Computed values

an a-Sr<sub>0.8</sub>Si<sub>0.2</sub>O<sub>1.2</sub>/4H-SiC gate stack was studied in r²SCAN (remark: a learned potential made the glass), where its gate dielectric density equals 4.058 g cm⁻³ and its insulator's high-frequency relative permittivity ε<sub>∞</sub> equals 2.974. Within r²SCAN, amorphous Ti0.8Ga0.2O1.9 on GaAs (remark: a learned potential made the glass; this method failed its lab check) is found to have a gate dielectric density of 3.468 g cm⁻³ and an insulator's high-frequency relative permittivity ε<sub>∞</sub> of 4.238. an a-Sc<sub>0.9</sub>Hf<sub>0.1</sub>O<sub>1.55</sub>/GaN gate stack was studied in r²SCAN (remark: a learned potential made the glass), where its gate dielectric density equals 4.372 g cm⁻³ and its insulator's high-frequency relative permittivity ε<sub>∞</sub> equals 4.214. Within r²SCAN, an a-Al<sub>0.9</sub>B<sub>0.1</sub>O<sub>1.5</sub>/4H-SiC gate stack (remark: a learned potential made the glass) is found to have a gate dielectric density of 2.873 g cm⁻³ and an insulator's high-frequency relative permittivity ε<sub>∞</sub> of 2.635.